DFT results

Crystal	Symmetry	System	Theory	Result
ilmenite-type lithium niobate	-	(10-10) plane strained biaxially by -1.2%	DFT (PBEsol)	elastic strain energy 1.884 meV atom⁻¹; mean in-plane normal stress in the tension-positive convention -1.923 GPa
silica	C2	[100], [010] shear strain component = +3.6%	DFT (PBEsol)	elastic strain energy 0.977 meV atom⁻¹; σ_shear 0.503 GPa
aluminum antimonide	F-43m	(001) plane strained biaxially by +0.8%	MACE-MPA-0 (machine-learned potential)	elastic strain energy 0.847 meV atom⁻¹; mean in-plane normal stress in the tension-positive convention 0.562 GPa
ordered W0.5Mo0.5S1.5Se0.5	P3m1	(0001) plane strained biaxially by +0.8%	DFT-LDA	elastic strain energy 1.777 meV atom⁻¹; mean in-plane normal stress in the tension-positive convention 2.251 GPa
CdZn5O6	Cm	+2.4% biaxial strain in the (100) plane, other dimensions held	PET-MAD-S 1.6 (machine-learned potential)	elastic strain energy 12.70 meV atom⁻¹; mean in-plane normal stress in the tension-positive convention 6.527 GPa
CuGaAsCl	I212121	-0.8% biaxial strain in the (100) plane	PET-OMat-S (machine-learned potential)	elastic strain energy 0.449 meV atom⁻¹; mean in-plane normal stress in the tension-positive convention -0.394 GPa
MnFe3	P4/mmm	(100) plane strained biaxially by +2%	PET-OMat-S (machine-learned potential)	elastic strain energy 5.992 meV atom⁻¹; mean in-plane normal stress in the tension-positive convention 4.256 GPa
Al3NPAs	P3m1	-2.4% (0001) biaxial strain, out-of-plane dimension fixed	DFT-LDA	elastic strain energy 13.48 meV atom⁻¹; mean in-plane normal stress in the tension-positive convention -5.439 GPa
Mo2SSe3	-	sheet, +0.75% biaxial strain in its plane	DFT (PBEsol)	elastic strain energy 1.579 meV atom⁻¹; average in-plane stress σ_2D (+ tensile, − compressive) 1.101 N/m
CaCd2P2	P-3m1	-0.8% uniaxial strain along [11-20]	DFT (PBEsol)	elastic strain energy 0.535 meV atom⁻¹; uniaxial stress (+ tensile, − compressive) -0.865 GPa
Co2NiSi6	I4/mmm	+2% strain along the [110] axis, no transverse cell relaxation	PET-OMAD-S (machine-learned potential)	elastic strain energy 4.084 meV atom⁻¹; uniaxial stress (+ tensile, − compressive) 4.943 GPa
Fe2Co3Ni3	Pmmm	+1.2% uniaxial strain along [100]	MEAM (force field)	elastic strain energy 0.928 meV atom⁻¹; uniaxial stress (+ tensile, − compressive) 2.218 GPa
CuInW2O8	P2	uniaxial [001] strain of -1%	DFT (PBEsol)	elastic strain energy 0.756 meV atom⁻¹
Ca3SbN	Pm-3m	+2% uniaxial strain along [110]	DFT (PBE)	elastic strain energy 3.286 meV atom⁻¹; uniaxial stress (+ tensile, − compressive) 2.229 GPa
NbWO4	Cmmm	-2.4% (100) biaxial strain, out-of-plane dimension fixed	PET-MAD-S 1.6 (machine-learned potential)	elastic strain energy 27.91 meV atom⁻¹; mean in-plane normal stress in the tension-positive convention -17.91 GPa
GeSi2	Cm	uniaxial [010] strain of +2%	GFN1-xTB (tight binding)	elastic strain energy 3.078 meV atom⁻¹; uniaxial stress (+ tensile, − compressive) 2.145 GPa